Computed values

In-Ga-Zn oxide (amorphous, 4:1:1 metal atomic ratio), Ga atom (bonded to 4 O; 3.31 Å from the defect) at interstitial H (charge +1; as a hydroxyl; nearest metals In at 2.7 Å, Zn at 2.7 Å, Zn at 2.8 Å, In at 2.8 Å and In at 2.9 Å) by r²SCAN (remark: not checked against measurements; a learned potential made the glass; without the cell's charged background, about 0.2 eV higher per unit of positive charge; with the core hole its sign may differ) → initial-state Ga 1s core-level shift (CLS) from the mean Ga binding energy in the defect-free film -0.28 eV, change in the atom's initial-state Ga 1s binding energy on introducing the defect 0.07 eV
amorphous SiO₂ surface carrying 4.1 × 10¹⁴ OH/cm², band of the bend of OH bonded to Si (mixed with the bend of OH bonded to Ru and Si; Si-O stretch of OH bonded to Si; the higher in wavenumber of 2 such; one mode per cell) at the reacting site before the step O-H* + O-Ru(C5H5)* → (O)2Ru* + CpH (earlier: RuCp2 binds at O-H and loses Cp as CpH), A_cell = 1.5 nm² by rev-vdW-DF2 (remark: not checked against measurements; one small patch, and a learned potential made the glass) → surface-normal component of the infrared intensity per cell 0.0 km/mol
rutile SnO₂(110), hydroxylated with 4.7 terminal OH/nm² and 4.7 bridging OH/nm², reaction O-Sn(iPr)(NMe2)2* + H2O → O-Sn(iPr)(NMe2)(OH)* + HNMe2 (co-reactant's ligand exchange; following O-H* + Sn(iPr)(NMe2)3 → O-Sn(iPr)(NMe2)2* + HNMe2; the grafted Sn is bonded to one O of the surface), lateral cell area of 1.29 nm² by HSE06-D3(BJ)//r2SCAN+rVV10 (remark: r2SCAN+rVV10 missed its lab check on barriers; a lower path may exist; other bonds change too; sensitive to the slab's thickness) → activation energy of the reverse reaction starting from the adsorbed products 0.70 eV, overall activation energy, largest rise from any state to a later one, with desorption included 0.63 eV
SiO2 on Si0.75Ge0.25(110) strained to Si, Si atom (bonded to 1 O at 1.64 Å, 1 N at 1.82 Å and 2 Si at 2.43 to 2.47 Å; bonded to the added N; 0.8 Å into the Si0.75Ge0.25 from the interface) at a Si dangling bond (backed by three Si, a centre of the Pb family) with N in place of the Si (charge 0; 1.2 Å into the Si0.75Ge0.25 from the interface) in a stack by PBEsol ΔSCF on HSE06 geometries (remark: atoms' shifts narrowly missed their lab check; one small model of the interface; the frozen core made Si's shifts 12% too large in test molecules) → EB(Si 2p) − ⟨EB⟩(Si 2p inside defect-free Si₀.₇₅Ge₀.₂₅) 1.69 eV, initial-state contribution to the Si 2p core-level shift relative to the mean line position inside defect-free Si₀.₇₅Ge₀.₂₅ 1.19 eV, final-state contribution to the Si 2p binding-energy shift relative to the mean line inside defect-free Si₀.₇₅Ge₀.₂₅ 0.50 eV
cubic carbon (space group Fd3̄m, cubic), substitutional Al on the C site at the 30° Shockley partial dislocation, Burgers vector 1/6⟨112⟩, line along ⟨110⟩, glide plane (111), core structure: glide set, with its core atoms paired along the line, one defect per 10.1 Å of line by r²SCAN (remark: this method missed its lab check in Si) → segregation energy to the dislocation for charge state -1, sign chosen so that positive means attraction 2.35 eV, segregation energy to the dislocation for charge state +1, sign chosen so that positive means attraction 2.85 eV, segregation energy to the dislocation for charge state 0, sign chosen so that positive means attraction 2.64 eV
V_O–F pair near the monoclinic HfO₂(001)/amorphous SiO₂ heterointerface, a-SiO₂ side of interface 1, d = 0.6 Å by HSE06 (remark: one site in one model) → net spin polarization N↑ − N↓ in charge state 0 1 μ_B, d(F–Si), shortest bond of the F atom, q = 0 1.659 Å, IAO charge of the F atom, charge state 0 -0.48 e, Hirshfeld spin on the main spin-bearing atom, Hf, q = 0 0.35 μ_B
α-AlF₃(011̄2) with one extra AlF₃ formula unit, ligand transfer F* + AlCl(CH3)2 → Cl* + AlF(CH3)2, which hands Cl to the added Al atom (originally bonded to 5 F), A = 1.92 nm² per surface cell by transition-state theory on r2SCAN+rVV10 (remark: this method missed its lab check on barriers; a higher saddle may lie on the way; a more strongly bound state lies off this path; the barrier may be largely the molecule's release from another site; the products lie above the transition state) → log10 of the surface reaction rate constant in s⁻¹ at 150 °C, from the adsorbed state -8.1, log10 of the surface reaction rate constant in s⁻¹ at 250 °C, from the adsorbed state -3.9, log10 of the surface reaction rate constant in s⁻¹ at 350 °C, from the adsorbed state -1.0
ordered Hf₀.₅Zr₀.₅O₂ (space group Pc, monoclinic), H–W complex (Hᵢ–W_Hf), polar orthorhombic phase, Hf and Zr in alternate (001) planes, charge +1, spin 1, about C1 symmetry, nucleus: O with 1 H at 0.97 Å, 1 W at 2.13 Å, 1 Hf at 2.27 Å and 1 Zr at 2.36 Å, 2.13 Å from the atom with the most spin by DD-PBE0 on HSE06 geometries → ¹⁷O isotropic hyperfine coupling constant 2.67 MHz, ¹⁷O anisotropic hfi parameter (A∥ − a)/2 1.21 MHz, nuclear quadrupole coupling constant of ¹⁷O -5.68 MHz, net spin within the atom's Voronoi cell 0.046 electrons
Ta(CH₃O)₄* dissociation into Ta(CH₃O)₃* + CH₃O* on the nitrogen-terminated (101̄1) surface of ε-TaN by optB88-vdW//rev-vdW-DF2 (remark: the same calculation in rev-vdW-DF2 missed its lab check) → transition-state energy relative to the adsorbed reactant 0.67 eV
PtAl2 (space group Fm-3m) by r²SCAN (remark: not checked against measurements) → bulk ballistic conductance per unit area along [001] at room temperature 0.921 ×10¹⁵ S/m²
clean (100) surface of NiO, etch step COF2(g) → COF (on 1 Ni and 1 O) + F (on 2 Ni), with the surface's Ni-O parted (COF2 breaking its C-F bond), A = 1.38 nm² per surface cell by HSE06-D3(BJ)//r2SCAN+rVV10 (remark: not checked against measurements; no Hubbard U) → ΔE_rxn (separated reactants → product) -0.31 eV
the transition state of the gas-phase ligand exchange ReCl5 + BH3 → ReHCl4 + BH2Cl, triplet path, step 1 of 2 by ωB97X-V → imag. freq. (abs. value) 104 cm⁻¹, Hirshfeld fragment charge (first reactant) 0.14 e, net spin population (α − β) on the first reactant moiety 2.00